Simulation summary

## (-111)-oriented monoclinic HfO2 after surface hydroxylation (2.3 × 10¹⁴ terminal and 2.3 × 10¹⁴ bridging OH groups/cm²), Hf atom (in C6H18HfN3; bonded to 3 N, and to 2 O of the surface) of reacted Hf(NMe2)4 (split into C6H18HfN3 (on Hf and O) and C2H7N (with H from the slab, with no bond to the surface)), coverage 0.76 × 10¹⁴ cm⁻²
r2SCAN on r2SCAN+rVV10 geometries results
remark: other products may be lower
ground-state QTAIM charge of Hf: 2.42 e
Bader charge of Hf with the core hole (hole charge included): 2.45 e
adsorbate Bader electron gain in the core-hole state (overstates charge transfer): 0.37